Simulation summary

1. ZnGaNO in Pmc21, (010) surface, 5.6 Å film: LAK electron affinity χ 4.10 eV
2. Sc4ZrPd5 in P4/mmm: WC+SOC density of states N(E) averaged over approximately E_F ± 0.4 eV 0.801 states/eV per atom
3. Ba₂Sr₃SnS₆ in C2: SOGGA alloy formation enthalpy from the C2/m parent compounds Ba₅SnS₆ and Sr₅SnS₆ 9.020 meV atom⁻¹
4. Ni₇B₃ in P6₃mc, neutral Cᵢ defect, cell size N_atoms = 40: hybrid DFT (HSE06) density of states N(E) averaged over approximately E_F ± 0.4 eV 0.325 states/eV per atom
5. HgSb₂ (110) in I4₁/amd, film thickness 4.1 Å: DFT (PBEsol) IP 4.22 eV
6. PtPdCuSn in I-4m2, Au_Pt defect, 1 out of 8: hybrid DFT (HSE06) density of states N(E) averaged over approximately E_F ± 0.4 eV 0.304 states/eV per atom
7. ZrTiVN₃ in P3m1, Ta_Zr defect, 1 out of 4: DFT (LDA) (remark: doubtful: the cells may differ in a second way, such as a distortion that only some of them made, so their differences needn't come from the stated change) density of states N(E) averaged over approximately E_F ± 0.4 eV 0.471 states/eV per atom
8. Y₃NiLiCuAl₃ in P-62c: optPBE-vdW calculated energy band gap 0.00 eV
9. CaAl₂Te₄ in Cccm, Se_Te defect (site 2 of 2), 1 out of 16: SevenNet-l3i5 (machine-learned potential) substitution energy -0.66 eV
10. Tl4InBr5 in I4/m, (110) surface, 22.0 Å film: SCAN+rVV10 (remark: doubtful: it includes the strain energy of another functional's geometry) surface energy γ 0.17 J/m2
11. hexagonal perovskite Ba₅Ta₄O₁₅, Gd_Ba defect (site 1 of 3), 1 out of 5: DFT (PBEsol) unit-cell parameter a 5.731 angstrom, c lattice constant 11.68 angstrom, average distance from the dopant site to its 12 nearest neighbors 2.780 angstrom, volume change per atom -1.682 %
12. full-Heusler TiCo₂Ge (110), film thickness 4.1 Å: DFT (PBEsol) work function 4.15 eV
13. Ce₂N₂Se (10-11) in P-3m1, film thickness 15.1 Å: r2SCAN+D3(BJ)-ATM (remark: doubtful: it includes the strain energy of another functional's geometry) surface energy γ 1.49 J/m2
14. ordered RbAl₀.₇₅In₀.₂₅BiH in P3m1: DFT (r2SCAN) calculated energy band gap 0.72 eV
15. FeIr₇ in I4/mmm, Ru_Fe defect, 1 out of 4: SevenNet-l3i5 (machine-learned potential) substitution energy -0.14 eV
16. Au3Ag in Cmmm, Li substituting for Ag, 1 in 8: r2SCAN+SOC (remark: doubtful: it includes the strain energy of another functional's geometry) substitution energy -1.07 eV
17. BaSr₄Ca₈ in C2/m: HSEsol calculated energy band gap 0.00 eV
18. Ba₂AgCu in Pmc2₁, La_Ba defect (next to 4 Ag and 3 Cu), 1 out of 16: BEEF-vdW density of states N(E) averaged over approximately E_F ± 0.4 eV 0.766 states/eV per atom
19. LaVN2 in P3121, (10-10) surface, 16.0 Å film: HSE12s density of states N(E) averaged over approximately E_F ± 0.2 eV 0.223 states/eV per atom, spin polarisation near the Fermi level 3.55 %, highest spin magnetic moment among all atomic sites 1.322 μB
20. ordered Cd₀.₈Zn₀.₂Se₀.₄Te₀.₆ in R3m: PET-OMat-S+D3(BJ) (machine-learned potential) mean atomic volume 30.9 Å³/atom
21. Bi₅Se₈ (001) in F-43m, film thickness 6.0 Å: HISS work function 5.38 eV
22. Ag₅Al₄ in I4/mmm: DFT (r2SCAN) unit-cell parameter a 8.750 angstrom, c lattice constant 3.857 angstrom, mass per unit volume 7.280 g/cm³, average distance from each atom to its closest neighbor 2.790 angstrom, minimum nearest-neighbour distance 2.787 angstrom
23. RhCo (110) in P4mm, film thickness 7.4 Å: hybrid DFT (HSE06) density of states N(E) averaged over approximately E_F ± 0.2 eV 0.371 states/eV per atom, spin polarisation near the Fermi level -30.49 %, highest spin magnetic moment among all atomic sites 2.351 μB
24. BaPt₂AsSb (010) in P2₁/m, film thickness 4.6 Å: MVS work function 3.39 eV
25. Pd₅Sn (10-10) in R32, film thickness 6.9 Å: HSE12s (remark: doubtful: it includes the strain energy of another functional's geometry) surface energy γ 1.44 J/m2
26. Ag₆Zn₆Sn in C2/m, neutral Sn_Zn defect (site 2 of 2), 26-atom supercell, referenced to the pure elements: DFT (r2SCAN) ΔE_f 0.99 eV
27. In₃AlGa₂P₆ in Cm: PET-MAD-S 1.6 (machine-learned potential) longitudinal wave velocity of the polycrystalline aggregate 5.401 km/s, polycrystalline shear wave velocity 3.033 km/s, Debye temperature Θ_D from the average sound velocity 353.9 K
28. Pd₅Al₂ (001) in C2/c, film thickness 3.6 Å: AM05 (remark: doubtful) density of states N(E) averaged over approximately E_F ± 0.2 eV 0.350 states/eV per atom
29. geikielite (magnesium metatitanate), Te_Mg defect, 1 out of 8: AM05 net spin magnetization integrated over the cell 1.999 μB, highest spin magnetic moment among all atomic sites 0.347 μB
30. FrRb₃Se₂ in P-4m2, neutral V_Rb defect (site 3 of 3), 24-atom supercell, referenced to the pure elements: MS-B86bl (remark: doubtful: it includes the strain energy of another functional's geometry) ΔE_f 2.34 eV
31. CaPt₄Ge₂ in P4₂/mnm, neutral Hᵢ defect, 28-atom supercell, referenced to the pure elements: DFT (PBEsol) ΔE_f 0.33 eV
32. rock-salt lead(II) selenide, Ni_Pb defect, 1 out of 16: BLYP net spin magnetization integrated over the cell 1.963 μB, highest spin magnetic moment among all atomic sites 1.164 μB